hexagonal WSi2 (space group P6222), As substituting for Si, 5.56% As; optB86b-vdW; computed occupied-unoccupied gap 0.000 eV
zincblende HgSe (space group F-43m, cubic), cobalt incorporated on the mercury sublattice (Co_Hg), 1 out of 27; DFT (LDA) (remark: doubtful: the moment doesn't fit the electron count, so bands are partly filled on this k-mesh); computed occupied-unoccupied gap 0.000 eV
monoclinic In2Ga5As5Sb2 (space group Cm, monoclinic), neutral gallium self-interstitial (Ga_i), supercell of 42 atoms; MS-PBEl; computed occupied-unoccupied gap 0.000 eV
orthorhombic Ge15Si (space group Fmm2, orthorhombic), neutral germanium vacancy defect (Vac_Ge) (site 3 of 5), supercell of 32 atoms; GFN1-xTB (tight binding); computed occupied-unoccupied gap 0.000 eV
monoclinic AgNCO (space group P21/m, monoclinic), tin incorporated on the nitrogen sublattice (Sn_N), 1 out of 8; r²SCANh; computed occupied-unoccupied gap 1.239 eV; total magnetization of the cell 1 μ_B; largest on-site spin moment 0.106 μ_B
pyrite-type CdSe2, neutral selenium-on-cadmium antisite (Se_Cd), supercell of 24 atoms; DFT-PBEsol; computed occupied-unoccupied gap 0.000 eV
In6P2As3Sb (space group Pmm2), S substituting for As (site 1 of 2), 1 in 6; hybrid DFT (HSE06); computed occupied-unoccupied gap 0.000 eV
monoclinic In5Ga2P3Sb4 (space group Cm, monoclinic), neutral gallium vacancy defect (Vac_Ga) (site 2 of 2), supercell of 42 atoms; mBEEF; computed occupied-unoccupied gap 0.000 eV
In7AlAs3Sb5 (space group P3m1), neutral Sb vacancy (site 5 of 5), 48-atom cell; DFT-PBEsol; computed occupied-unoccupied gap 0.000 eV
trigonal Mo4S7Te (space group P3m1, trigonal); vdW-DF2; computed occupied-unoccupied gap 0.040 eV
In4GaBAs6 (space group P1), neutral In vacancy (site 2 of 4), 36-atom cell; SG4; computed occupied-unoccupied gap 0.000 eV
Cu2CdSiS4 (space group Pmn21), Cr substituting for Cd, 1 in 4; DFT (r2SCAN); computed occupied-unoccupied gap 0.327 eV
monoclinic Ga4Al2N3P3 (space group P2, monoclinic), tin incorporated on the phosphorus sublattice (Sn_P) (next to 4 Ga), 1 out of 6; hybrid DFT (HSE06); computed occupied-unoccupied gap 0.000 eV
triclinic Na2BSO4F3 (space group P-1, triclinic), nitrogen incorporated on the oxygen sublattice (N_O) (site 2 of 4), 6.25% N-doped; HISS; computed occupied-unoccupied gap 4.341 eV; total magnetization of the cell 1 μ_B; largest on-site spin moment 0.540 μ_B
BaAuSb (space group P63/mmc); AM05; computed occupied-unoccupied gap 0.000 eV
trigonal Sn2GeS3Se3 (space group P3m1, trigonal), chlorine incorporated on the selenium sublattice (Cl_Se) (site 2 of 3), 1 out of 12; DFT (LDA); computed occupied-unoccupied gap 0.000 eV
WMo3Se4Te4 (space group Pmm2), In substituting for Mo (site 3 of 3), 1 in 6; hybrid DFT (HSE06) (remark: doubtful: the moment doesn't fit the electron count, so bands are partly filled on this k-mesh); computed occupied-unoccupied gap 0.000 eV; total magnetization of the cell 1.5 μ_B; largest on-site spin moment 0.597 μ_B
Ga6AsSb5 (space group C2); DFT-PBEsol; computed occupied-unoccupied gap 0.000 eV
stannite Cu2ZnGeTe4, sodium incorporated on the zinc sublattice (Na_Zn), 1 out of 4; DFT-PBEsol; computed occupied-unoccupied gap 0.000 eV
monoclinic In4Ga3AlSb8 (space group Cm, monoclinic), cadmium incorporated on the gallium sublattice (Cd_Ga) (site 2 of 3), 1 out of 6; DFT (r2SCAN); computed occupied-unoccupied gap 0.000 eV
hexagonal MoSTe (space group P-6m2, hexagonal), neutral sulfur vacancy defect (Vac_S), supercell of 54 atoms; rVV10 (remark: doubtful: the moment doesn't fit the electron count, so bands are partly filled on this k-mesh); computed occupied-unoccupied gap 0.000 eV
monoclinic In5GaP3As3 (space group Cm, monoclinic), neutral gallium-on-phosphorus antisite (Ga_P) (site 1 of 3), supercell of 36 atoms; vdW-DF-C09; computed occupied-unoccupied gap 0.000 eV
trigonal RbScFeCl6 (space group P312, trigonal); hybrid DFT (HSE06); computed occupied-unoccupied gap 3.727 eV; largest on-site spin moment 3.657 μ_B
SrCu2O2 (space group I41/amd), Cd substituting for Cu, 12.5% Cd; hybrid DFT (HSE06); computed occupied-unoccupied gap 0.000 eV
monoclinic In4GaAs5 (space group Cm, monoclinic); AM05; computed occupied-unoccupied gap 0.025 eV
orthorhombic InGa2AlP4 (space group Pmm2, orthorhombic), neutral phosphorus-on-indium antisite (P_In), supercell of 32 atoms; DFT-PBEsol (remark: doubtful); computed occupied-unoccupied gap 0.141 eV
trigonal HgZn3Se3Te (space group P3m1, trigonal), sulfur incorporated on the tellurium sublattice (S_Te), 1 out of 4; vdW-DF2; computed occupied-unoccupied gap 0.000 eV
LaSe2 (space group C2/m), As substituting for Se (4-fold site), 1 in 20; hybrid DFT (HSE06); computed occupied-unoccupied gap 0.786 eV; total magnetization of the cell 1 μ_B; largest on-site spin moment 0.341 μ_B
In4GaPAs4 (space group Cm), neutral In vacancy (site 3 of 4), 30-atom cell; DFT-PBEsol; computed occupied-unoccupied gap 0.000 eV
chalcopyrite-type ZnGeP2, niobium incorporated on the germanium sublattice (Nb_Ge), 1 out of 8; DD-RSH-CAM; computed occupied-unoccupied gap 0.895 eV; total magnetization of the cell 1 μ_B; largest on-site spin moment 0.602 μ_B
Ta2Nb4As3P3 (space group C2), Sb substituting for P (next to 3 Nb and 3 Ta), 1 in 9; hybrid DFT (HSE06); computed occupied-unoccupied gap 0.000 eV
Al7P2As3Sb2 (space group R3m), neutral P vacancy (site 2 of 2), 56-atom cell; hybrid DFT (HSE06); computed occupied-unoccupied gap 0.000 eV